Relaxed structures from a DFT study of interstitial N near the interface of amorphous HfO2 on amorphous In3GaZn2O8

They can include metastable forms and reference structures, such as a clean host or a free molecule. Learned potentials proposed many of the starting structures, and made any amorphous part.

A periodic cell (Ga10Hf40In30NO160Zn20, net moment 1 μB), relaxed in r2SCAN:
261
Lattice="11 0 0 0 11 0 0 0 26.6804" pbc="T T T"
N 6.053 7.605 0.211
In 1.738 9.247 0.247
O 4.308 5.506 0.332
O 4.888 0.056 0.596
Ga 0.857 4.115 0.72
O 3.479 8.219 0.713
O 10.457 5.444 0.861
In 9.654 1.881 0.967
Zn 5.049 1.913 1.075
O 0.358 7.792 1.144
O 7.467 9.679 1.342
O 7.029 5.393 1.599
In 9.725 9.411 1.819
O 0.59 2.658 1.912
Zn 7.021 7.656 1.906
O 0.771 10.21 1.898
In 1.873 0.987 2.02
O 1.942 5.078 1.959
In 4.727 9.569 2.032
In 3.724 6.481 2.066
Zn 7.232 0.386 2.258
O 8.872 7.489 2.334
O 3.568 2.22 2.399
In 8.924 5.257 2.397
Ga 0.768 6.48 2.433
O 9.248 0.408 2.469
O 6.402 2.268 2.505
Zn 5.97 4.128 2.513
O 9.143 3.183 2.782
O 5.274 7.715 2.918
O 3.104 10.495 3.059
Zn 3.02 3.843 3.309
O 2.171 7.374 3.253
O 4.609 5.04 3.487
O 5.81 10.726 3.535
O 10.62 5.779 3.687
Zn 4.318 0.968 3.818
In 1.584 9.252 3.809
Zn 7.751 2.411 3.967
In 0.003 3.476 4.004
O 10.4 9.179 3.977
O 0.716 1.343 4.247
O 7.929 5.609 4.3
In 9.984 0.191 4.53
In 9.22 7.425 4.557
In 5.73 6.573 4.744
O 8.022 0.675 4.944
O 1.897 3.897 4.852
O 7.237 8.083 4.915
In 6.635 9.945 5.343
O 3.548 1.403 5.476
O 7.055 3.069 5.674
O 9.8 3.635 5.683
O 3.843 6.879 5.801
Ga 8.092 4.629 5.875
O 1.884 9.174 5.87
In 1.57 1.339 6.212
In 2.615 5.231 6.286
O 6.287 5.441 6.383
O 4.745 9.712 6.365
O 10.729 0.103 6.527
O 9.872 7.939 6.486
Ga 3.4 8.438 6.654
Ga 4.258 0.43 6.885
Zn 5.486 3.556 6.883
Zn 0.268 9.194 6.945
In 7.645 1.427 6.968
O 7.484 10.356 7.212
O 5.582 1.555 7.43
O 3.801 4.155 7.548
O 8.775 5.324 7.479
O 0.991 5.568 7.478
In 10.548 4.012 7.699
O 2.713 0.373 7.849
O 0.864 2.336 7.937
Ga 9.117 7.092 7.891
O 9.082 2.319 8.111
Zn 6.463 6.009 8.176
O 2.99 8.09 8.462
In 10.353 0.592 8.572
O 7.53 7.59 8.73
O 6.352 4.023 8.81
O 0.521 9.74 8.855
Zn 1.384 6.703 9.008
In 7.038 9.704 9.109
O 10.363 7.038 9.257
Zn 5.423 1.314 9.441
Zn 2.105 2.058 9.396
In 2.629 9.95 9.466
In 4.353 4.433 9.588
O 4.924 10.39 9.59
O 7.287 1.147 9.725
O 9.082 10.037 9.734
In 8.028 3.334 9.779
O 10.04 4.253 9.816
O 5.34 6.377 9.767
O 3.991 2.431 9.916
O 2.675 5.645 10.193
Ga 10.508 8.789 10.263
O 10.451 1.234 10.522
O 2.282 0.522 10.744
In 3.755 7.365 10.651
O 1.265 7.902 10.738
Ga 9.781 5.926 10.777
In 6.988 7.07 11.048
O 6.583 9.09 11.138
O 1.647 3.018 11.187
O 7.989 5.268 11.165
In 8.57 0.564 11.266
O 9.144 7.674 11.332
In 10.611 3.063 11.64
O 3.469 9.16 11.567
Ga 5.097 10.133 11.569
O 8.495 2.694 11.786
Zn 0.756 0.386 11.875
In 3.548 1.949 11.963
O 4.04 4.089 12.086
In 2.035 4.858 12.08
O 10.817 9.688 12.069
O 5.41 0.895 12.224
O 10.86 5.27 12.172
O 5.235 6.821 12.454
In 1.353 8.333 12.79
Zn 8.085 4.248 12.909
O 8.045 10.672 13.027
In 9.122 8.791 13.113
O 10.777 1.498 13.163
Ga 4.974 5.159 13.215
O 2.259 6.484 13.433
O 2.575 0.989 13.567
O 5.166 9.852 13.643
O 6.401 4.162 13.746
O 1.19 3.893 13.928
O 10.671 7.561 13.931
Zn 5.799 8.029 13.936
O 7.657 7.642 13.976
Hf 6.345 0.407 14.194
Zn 3.361 10.369 14.349
O 9.251 4.633 14.398
Hf 0.057 5.64 14.382
Zn 9.754 0.716 14.7
Hf 1.153 2.035 14.693
O 2.237 8.772 14.697
O 5.206 1.945 15.041
O 4.327 5.311 14.973
O 8.054 0.403 15.393
Hf 3.104 6.955 15.375
O 0.455 10.938 15.37
Zn 8.296 6.72 15.5
O 4.871 7.974 15.648
O 10.401 2.417 15.692
Hf 5.835 3.902 15.715
O 1.503 5.831 15.94
O 5.805 10.76 16.14
O 2.451 2.419 16.209
O 7.499 2.798 16.342
O 6.997 5.431 16.346
O 10.007 5.98 16.264
O 3.08 10.76 16.292
Hf 9.248 3.905 16.409
Hf 1.344 9.734 16.641
Hf 4.334 1.24 16.807
O 7.632 7.947 16.996
Hf 5.795 8.935 17.166
Hf 7.781 0.922 17.313
O 4.706 3.403 17.305
O 2.503 7.831 17.3
O 10.793 8.3 17.363
O 0.081 4.091 17.618
O 9.479 10.681 17.644
Hf 0.616 6.43 17.689
Hf 1.957 3.31 17.904
O 8.596 4.619 18.232
O 5.93 1.267 18.284
O 9.185 2.038 18.329
Hf 7.063 6.016 18.314
Hf 9.019 8.804 18.3
O 5.298 7.373 18.389
O 4.478 9.882 18.509
O 7.213 10.022 18.486
O 1.269 10.647 18.46
O 3.344 1.9 18.642
O 2.172 5.156 18.718
O 0.85 2.099 19.113
Hf 10.451 0.536 19.245
O 5.974 4.818 19.336
Hf 3.578 8.127 19.309
Hf 5.234 2.995 19.402
Hf 10.007 3.649 19.451
O 10.648 5.844 19.512
O 8.338 7.171 19.452
O 1.448 7.681 19.693
Hf 2.503 0.624 20.014
O 9.982 9.469 19.987
Hf 5.91 10.686 20.026
O 6.804 2.413 20.49
Hf 1.51 5.75 20.619
O 3.607 6.584 20.632
O 4.505 1.006 20.689
O 2.724 9.664 20.687
O 9.808 1.916 20.788
O 8.727 4.475 20.803
O 5.111 9.035 20.905
O 0.652 0.148 20.982
O 0.509 3.958 21.007
O 4.271 3.676 21.093
Hf 9.275 6.347 21.132
Hf 0.703 9.047 21.151
O 7.364 10.683 21.349
O 2.312 1.898 21.63
O 0.091 6.948 21.868
Hf 0.376 2.116 22.042
Hf 7.428 3.451 21.999
O 8.02 7.65 22.039
Hf 4.397 5.462 22.15
O 6.409 5.215 22.323
O 2.263 5.6 22.499
Hf 4.117 2.106 22.609
Hf 3.912 9.115 22.559
Hf 8.264 9.571 22.636
O 1.97 8.516 22.758
O 10.279 9.383 22.765
O 4.22 0.002 23.106
O 8.834 5.438 23.144
O 6.064 2.413 23.234
O 4.822 7.36 23.264
O 8.61 2.704 23.526
O 3.98 4.046 23.563
O 0.676 0.643 23.702
Hf 7.235 6.648 23.733
O 0.317 3.184 23.78
Hf 1.379 6.836 23.767
O 7.337 8.676 24.22
O 8.694 10.834 24.287
O 3.208 1.816 24.532
Hf 9.654 4.18 24.576
Hf 10.572 10.243 24.652
O 10.939 5.882 24.832
O 3.614 9.175 24.829
O 5.758 5.743 24.937
O 6.126 0.256 24.994
Hf 7.12 2.094 24.985
O 2.794 6.225 25.035
O 0.636 8.439 25.211
Hf 4.105 0.075 25.265
Hf 1.162 1.886 25.264
Hf 3.932 4.181 25.541
O 8.399 6.46 25.534
Hf 4.419 7.314 25.553
O 8.047 3.746 25.779
Hf 7.512 10.058 25.957
O 5.415 2.863 26.077
O 10.82 0.59 26.177
O 10.634 3.158 26.202
Hf 10.164 7.104 26.238
O 5.872 8.757 26.198
O 2.198 3.48 26.268
O 9.415 9.119 26.274
Zn 6.939 5.248 26.406
O 2.339 0.305 26.472
O 7.951 1.058 26.64

A periodic cell (Ga10Hf40In30NO160Zn20, net moment 1 μB), relaxed in r2SCAN:
261
Lattice="11 0 0 0 11 0 0 0 26.6804" pbc="T T T"
In 1.67 9.31 0.292
O 4.549 5.817 0.45
O 5.074 0.032 0.489
Ga 0.864 4.11 0.739
O 3.395 8.231 0.715
O 10.597 5.449 0.935
N 5.856 5.651 0.97
Zn 4.995 1.874 1.09
In 9.27 2.199 1.056
O 7.873 3.966 1.106
O 0.251 7.904 1.177
Zn 6.814 7.465 1.386
O 7.463 9.665 1.443
O 8.712 7.2 1.541
In 9.605 9.463 1.739
O 2.018 5.161 1.926
In 4.745 9.553 1.93
O 0.656 10.291 1.916
O 0.518 2.747 1.956
In 1.752 1.053 2.069
Zn 6.025 4.078 2.193
In 3.614 6.603 2.263
Zn 7.171 0.368 2.379
O 9.168 0.503 2.416
O 3.495 2.191 2.394
In 8.91 5.206 2.392
Ga 0.696 6.496 2.368
O 6.263 2.196 2.647
O 5.327 7.716 2.812
O 3.065 10.472 2.921
O 9.189 3.155 3.132
Zn 3.109 3.859 3.28
O 2.01 7.424 3.317
O 4.691 5.033 3.429
O 5.724 10.653 3.544
O 10.498 5.965 3.664
In 1.462 9.338 3.722
Zn 4.249 0.916 3.799
O 10.18 9.16 3.86
Zn 7.616 2.458 4.045
In 0.042 3.438 4.097
O 0.702 1.275 4.249
O 7.859 5.609 4.231
In 9.878 0.224 4.455
In 9.216 7.409 4.642
In 5.774 6.55 4.663
O 1.922 4.025 4.758
O 7.263 8.081 4.885
O 7.927 0.672 4.957
In 6.602 9.92 5.334
O 3.476 1.34 5.471
O 3.805 6.934 5.634
O 7.09 3.11 5.79
O 9.861 3.791 5.754
O 1.819 9.375 5.773
Ga 8.114 4.676 5.902
In 1.527 1.08 6.235
In 2.621 5.285 6.254
O 4.72 9.714 6.338
O 6.316 5.528 6.386
O 10.596 0.064 6.484
O 9.889 7.91 6.541
Ga 3.325 8.485 6.506
Ga 4.25 0.427 6.885
Zn 5.509 3.605 6.912
In 7.62 1.398 7.013
Zn 0.256 9.191 6.958
O 7.434 10.329 7.22
O 5.551 1.572 7.426
O 3.831 4.25 7.529
O 8.76 5.321 7.548
O 1.029 5.546 7.508
In 10.595 4.001 7.734
O 2.735 0.302 7.901
O 0.853 2.24 7.915
Ga 9.133 7.067 7.955
O 9.076 2.327 8.112
Zn 6.385 6.06 8.2
O 2.838 8.1 8.246
In 10.321 0.596 8.563
O 6.32 4.079 8.839
O 7.532 7.577 8.776
O 0.484 9.773 8.834
Zn 1.474 6.75 8.986
In 7.012 9.681 9.118
Zn 2.138 1.933 9.343
O 10.41 7.037 9.294
Zn 5.398 1.302 9.431
In 2.632 9.795 9.511
In 4.308 4.469 9.586
O 4.946 10.37 9.618
O 7.27 1.179 9.698
O 9.052 10.032 9.738
In 8.018 3.366 9.758
O 10.061 4.245 9.828
O 5.278 6.437 9.841
O 3.978 2.444 9.89
O 2.648 5.668 10.253
Ga 10.508 8.811 10.252
O 10.434 1.205 10.525
O 2.311 0.451 10.733
O 1.343 8.05 10.691
Ga 9.809 5.92 10.793
In 7.019 7.072 11.014
In 3.774 7.208 11.117
In 8.53 0.564 11.248
O 1.656 2.965 11.197
O 8.014 5.264 11.173
O 6.638 9.098 11.19
O 9.17 7.669 11.346
In 10.608 3.034 11.602
O 3.532 9.157 11.642
Ga 5.138 10.13 11.581
Zn 0.768 0.388 11.846
O 8.49 2.69 11.766
In 3.556 1.921 11.93
O 4.064 4.081 12.082
In 2.033 4.796 12.115
O 10.814 9.697 12.081
O 5.431 0.895 12.237
O 10.877 5.252 12.191
O 5.403 6.769 12.552
In 1.362 8.361 12.781
Zn 8.061 4.217 12.902
O 8.08 10.705 13.047
In 9.145 8.804 13.114
O 10.823 1.512 13.154
O 2.588 6.599 13.199
Ga 4.995 5.103 13.257
O 2.61 0.989 13.566
O 5.218 9.857 13.685
O 6.406 4.094 13.793
O 10.73 7.517 13.884
O 1.238 3.936 13.967
Zn 5.885 8.051 13.992
O 7.736 7.699 14.072
Hf 6.366 0.429 14.215
Zn 3.389 10.365 14.331
O 9.207 4.602 14.411
Hf 10.987 5.602 14.388
Zn 9.781 0.721 14.67
Hf 1.19 2.036 14.687
O 2.245 8.771 14.689
O 4.316 5.292 14.991
O 5.199 1.932 15.09
Hf 3.149 6.986 15.342
O 8.082 0.449 15.394
O 0.483 10.943 15.374
Zn 8.293 6.702 15.564
O 10.44 2.426 15.655
O 4.903 7.975 15.674
Hf 5.818 3.898 15.764
O 1.5 5.921 15.848
O 2.472 2.378 16.222
O 5.864 10.765 16.178
O 10.008 5.956 16.263
O 3.122 10.718 16.285
O 7.481 2.811 16.369
Hf 9.262 3.859 16.423
O 6.939 5.458 16.378
Hf 1.367 9.734 16.648
Hf 4.342 1.203 16.842
O 7.642 7.944 17.038
Hf 5.819 8.939 17.201
Hf 7.791 0.923 17.314
O 4.656 3.421 17.345
O 2.53 7.829 17.306
O 10.817 8.291 17.363
O 0.154 4.115 17.584
O 9.481 10.681 17.641
Hf 0.661 6.42 17.673
Hf 2.038 3.321 17.907
O 9.26 2.086 18.203
O 8.627 4.647 18.205
O 5.945 1.276 18.305
Hf 7.081 6.022 18.344
Hf 9.05 8.803 18.315
O 5.308 7.392 18.426
O 4.494 9.902 18.528
O 7.232 10.027 18.523
O 1.303 10.664 18.459
O 3.37 1.877 18.668
O 2.193 5.182 18.732
O 0.908 2.132 19.103
Hf 10.497 0.557 19.198
Hf 3.578 8.144 19.321
Hf 5.246 3.007 19.419
Hf 10.062 3.671 19.413
O 5.972 4.837 19.36
O 10.689 5.857 19.505
O 8.361 7.186 19.474
O 1.468 7.698 19.73
O 10.016 9.472 19.977
Hf 5.915 10.7 20.036
Hf 2.497 0.671 20.077
O 6.85 2.451 20.461
O 9.825 1.925 20.645
O 3.615 6.593 20.642
O 4.523 1.036 20.716
O 8.72 4.497 20.706
Hf 1.527 5.759 20.661
O 2.713 9.691 20.722
O 5.104 9.053 20.927
O 0.628 0.169 20.988
O 0.478 3.977 21.048
O 4.25 3.687 21.091
Hf 9.316 6.332 21.127
Hf 0.693 9.056 21.182
O 7.347 10.66 21.393
O 2.28 1.91 21.702
O 0.124 6.944 21.899
Hf 7.528 3.45 21.97
Hf 0.267 2.102 22.083
Hf 4.425 5.483 22.142
O 8.011 7.569 22.069
O 6.426 5.172 22.375
Hf 4.136 2.131 22.607
O 2.301 5.631 22.567
Hf 3.881 9.143 22.555
Hf 8.199 9.476 22.644
O 1.95 8.536 22.818
O 10.216 9.357 22.761
O 8.905 5.361 23.046
O 4.121 0.044 23.101
O 6.199 2.283 23.144
O 9.035 2.517 23.133
O 4.734 7.35 23.272
O 4.084 4.038 23.568
O 0.61 0.649 23.705
O 0.488 3.225 23.811
Hf 7.284 6.533 23.784
Hf 1.398 6.844 23.867
O 8.619 10.842 24.225
O 7.25 8.593 24.253
Hf 9.784 4.161 24.463
Hf 7.555 1.628 24.551
O 3.25 1.901 24.577
Hf 10.525 10.202 24.674
O 3.721 9.211 24.819
O 6.116 0.165 24.856
O 10.938 5.897 24.892
O 5.748 5.787 24.999
O 7.938 3.539 25.08
Hf 4.113 0.142 25.244
O 2.848 6.232 25.189
Hf 1.132 1.842 25.3
O 0.609 8.465 25.253
Hf 3.844 4.236 25.495
O 8.395 6.214 25.487
Hf 4.501 7.444 25.5
Hf 7.281 9.921 26.051
O 10.862 0.485 26.157
O 10.523 3.115 26.192
Zn 6.926 4.656 26.24
O 9.263 9.099 26.184
O 2.143 3.502 26.262
O 5.231 3.177 26.39
Hf 9.994 7.082 26.357
O 2.391 0.325 26.49
O 7.911 1.022 26.523
O 5.941 8.418 26.539

A periodic cell (Ga10Hf40In30NO160Zn20, net moment 1 μB), relaxed in r2SCAN:
261
Lattice="11 0 0 0 11 0 0 0 26.6804" pbc="T T T"
O 4.555 5.754 0.217
In 1.774 9.277 0.281
O 5.038 0.081 0.544
Ga 0.843 4.082 0.722
O 3.455 8.187 0.714
O 10.55 5.409 0.917
In 9.632 1.848 0.971
Zn 5.056 1.927 1.114
Zn 6.887 7.262 1.242
O 0.489 7.779 1.184
O 8.861 7.33 1.504
O 7.45 9.694 1.455
O 7.017 5.14 1.592
In 9.583 9.412 1.815
O 0.599 2.623 1.901
O 2.018 5.045 1.927
In 4.916 9.462 1.884
O 0.685 10.209 1.913
In 1.88 0.949 2.004
In 3.736 6.459 2.034
Zn 7.21 0.401 2.332
O 3.568 2.157 2.445
In 8.927 5.274 2.358
Ga 0.82 6.423 2.448
O 9.234 0.429 2.508
O 6.414 2.214 2.581
Zn 5.976 4.048 2.729
O 5.466 7.552 2.682
O 9.173 3.199 2.78
O 3.144 10.37 2.879
Zn 3.025 3.792 3.303
O 2.208 7.3 3.312
O 4.583 5.027 3.521
O 5.782 10.636 3.545
O 10.549 5.923 3.67
In 1.568 9.207 3.678
Zn 4.25 0.797 3.814
O 10.263 9.067 3.883
Zn 7.824 2.409 3.992
In 0.002 3.373 3.999
O 0.701 1.276 4.257
O 7.94 5.637 4.266
In 9.967 0.104 4.529
In 5.784 6.607 4.653
In 9.256 7.369 4.702
O 1.853 3.965 4.787
O 7.296 8.098 4.899
O 8.024 0.675 4.965
In 6.643 9.941 5.343
O 3.5 1.324 5.463
O 7.054 3.099 5.668
O 9.793 3.642 5.651
O 3.87 6.929 5.696
O 1.853 9.29 5.74
Ga 8.092 4.652 5.871
In 1.548 1.166 6.228
In 2.623 5.288 6.207
O 6.319 5.514 6.356
O 4.751 9.717 6.352
O 10.679 0.038 6.523
Ga 3.361 8.481 6.529
O 9.911 7.948 6.574
Ga 4.258 0.424 6.898
Zn 5.498 3.603 6.866
In 7.623 1.435 6.974
Zn 0.346 9.171 6.988
O 7.464 10.361 7.222
O 5.561 1.587 7.414
O 3.82 4.239 7.493
O 8.829 5.319 7.455
O 1.018 5.542 7.457
In 10.585 3.984 7.673
O 2.731 0.306 7.891
O 0.856 2.263 7.918
Ga 9.143 7.06 7.951
O 9.08 2.329 8.089
Zn 6.349 6.074 8.166
O 2.829 8.102 8.259
In 10.314 0.578 8.565
O 7.53 7.558 8.75
O 6.333 4.089 8.796
O 0.499 9.765 8.867
Zn 1.466 6.724 8.967
In 7.023 9.678 9.106
O 10.415 7.021 9.29
Zn 5.412 1.314 9.428
Zn 2.126 1.944 9.357
In 4.306 4.464 9.55
In 2.641 9.803 9.52
O 4.968 10.383 9.596
O 7.282 1.203 9.706
O 9.053 10.028 9.736
In 8.014 3.361 9.755
O 10.045 4.242 9.8
O 5.263 6.435 9.819
O 3.982 2.447 9.886
O 2.64 5.643 10.229
Ga 10.512 8.797 10.259
O 10.432 1.203 10.52
O 2.311 0.458 10.737
O 1.338 8.012 10.71
Ga 9.798 5.907 10.783
In 7.001 7.059 11.004
In 3.745 7.196 11.102
O 1.647 2.961 11.188
O 8 5.256 11.169
O 6.643 9.091 11.174
In 8.53 0.565 11.256
O 9.159 7.658 11.332
In 10.6 3.032 11.597
O 3.541 9.157 11.595
Ga 5.146 10.127 11.569
O 8.489 2.692 11.77
Zn 0.764 0.384 11.852
In 3.555 1.922 11.934
O 4.05 4.076 12.091
In 2.024 4.789 12.108
O 10.803 9.69 12.075
O 5.429 0.892 12.231
O 10.864 5.24 12.181
O 5.383 6.765 12.538
In 1.337 8.342 12.789
Zn 8.046 4.211 12.909
O 8.069 10.7 13.05
In 9.126 8.795 13.101
O 10.802 1.501 13.155
O 2.574 6.587 13.192
Ga 4.977 5.104 13.264
O 2.596 0.99 13.565
O 5.202 9.852 13.674
O 6.391 4.097 13.8
O 10.703 7.503 13.881
O 1.217 3.919 13.954
Zn 5.859 8.043 13.989
O 7.714 7.7 14.067
Hf 6.352 0.424 14.218
Zn 3.373 10.366 14.331
O 9.197 4.59 14.416
Hf 10.972 5.586 14.385
Zn 9.765 0.712 14.682
Hf 1.165 2.026 14.692
O 2.235 8.769 14.673
O 4.312 5.3 15.002
O 5.197 1.936 15.088
O 8.062 0.459 15.403
Hf 3.123 6.986 15.351
O 0.464 10.93 15.378
Zn 8.295 6.723 15.562
O 10.419 2.428 15.672
O 4.884 7.975 15.675
Hf 5.808 3.904 15.774
O 1.483 5.893 15.841
O 2.442 2.372 16.226
O 5.84 10.764 16.176
O 9.997 5.959 16.262
O 3.103 10.723 16.284
O 7.47 2.818 16.396
Hf 9.248 3.872 16.443
O 6.961 5.454 16.367
Hf 1.36 9.726 16.662
Hf 4.326 1.214 16.837
O 7.63 7.949 17.047
Hf 5.791 8.942 17.202
Hf 7.778 0.935 17.327
O 4.613 3.409 17.326
O 2.476 7.816 17.271
O 10.79 8.295 17.381
O 0.145 4.127 17.6
Hf 0.653 6.428 17.669
O 9.465 10.695 17.659
Hf 2.031 3.333 17.908
O 8.635 4.665 18.235
O 5.929 1.281 18.312
O 9.237 2.095 18.25
Hf 7.078 6.032 18.328
Hf 9.032 8.818 18.331
O 5.303 7.383 18.434
O 4.47 9.895 18.524
O 7.212 10.033 18.519
O 1.276 10.67 18.463
O 3.355 1.884 18.669
O 2.198 5.198 18.741
O 0.892 2.14 19.108
Hf 10.475 0.576 19.219
O 5.971 4.795 19.257
Hf 5.221 3.006 19.438
Hf 10.065 3.694 19.44
Hf 3.631 8.12 19.421
O 10.68 5.886 19.524
O 8.334 7.201 19.497
O 1.495 7.719 19.757
Hf 2.488 0.65 20.049
O 9.994 9.493 19.996
Hf 5.893 10.701 20.025
O 6.823 2.462 20.499
O 4.504 1.027 20.709
O 9.832 1.948 20.706
Hf 1.524 5.791 20.663
O 2.701 9.705 20.74
O 8.762 4.503 20.778
O 3.63 6.591 20.762
O 5.066 9.041 20.888
O 0.625 0.18 20.992
O 0.521 3.986 21.036
O 4.312 3.7 21.156
Hf 9.252 6.378 21.153
Hf 0.677 9.081 21.192
O 7.303 10.691 21.397
O 2.294 1.893 21.68
O 0.052 7.001 21.894
Hf 7.441 3.533 21.982
Hf 0.329 2.136 22.062
O 7.996 7.67 22.098
O 6.38 5.295 22.168
Hf 4.357 5.434 22.358
Hf 4.122 2.091 22.625
O 2.203 5.697 22.584
Hf 3.874 9.166 22.57
Hf 8.178 9.58 22.696
O 1.918 8.594 22.836
O 10.198 9.422 22.822
O 4.247 0.012 23.117
O 8.711 5.382 23.143
O 6.136 2.461 23.273
O 8.842 2.633 23.288
O 4.904 7.531 23.273
O 3.707 3.898 23.548
O 0.581 0.683 23.722
Hf 7.058 6.643 23.688
O 0.415 3.247 23.795
Hf 1.292 6.921 23.842
O 7.217 8.735 24.271
O 8.597 10.977 24.289
Hf 9.717 4.18 24.499
O 5.291 5.569 24.493
O 3.171 1.739 24.554
Hf 7.475 1.799 24.705
Hf 10.482 10.275 24.706
O 6.116 0.269 24.938
O 10.821 5.958 24.892
O 3.639 9.208 24.874
O 2.737 6.385 25.109
Hf 4.12 0.105 25.298
Hf 1.169 1.892 25.267
O 0.583 8.526 25.295
O 8.418 6.536 25.448
O 7.986 3.654 25.478
Hf 3.846 4.319 25.49
Hf 4.498 7.401 25.503
N 7.134 6.535 25.89
Hf 7.286 9.975 26.07
O 10.84 0.589 26.213
O 10.56 3.144 26.184
O 2.145 3.535 26.232
O 9.302 9.182 26.236
O 5.248 3.104 26.281
Hf 10.177 7.199 26.433
O 2.373 0.328 26.549
Zn 6.587 4.587 26.47
O 7.921 1.053 26.644
O 5.862 8.547 26.59
